| Compound | Symmetry | System | Functional | Remark | Surface energy [J/m²] |
|---|---|---|---|---|---|
| lanthanum platinum antimonide LaPt₃Sb | I4mm | (100)-oriented surface, film 6.2 angstroms in thickness | r²SCAN | - | 1.1 |
| NiCu3Al3 | R3m | (11-20) surface, 6.7 Å film | LDA | doubtful: it includes the strain energy of another functional's geometry | 1.6 |
| zirconium nitride Zr₄N | Cmce | (110)-oriented surface, film 8.4 angstroms in thickness | HSE06 | doubtful: it includes the strain energy of another functional's geometry | 2.4 |
| Ca5PdAg4 | P4/mmm | (101) surface, 14.1 Å film | optB88-vdW | doubtful: it includes the strain energy of another functional's geometry | 0.9 |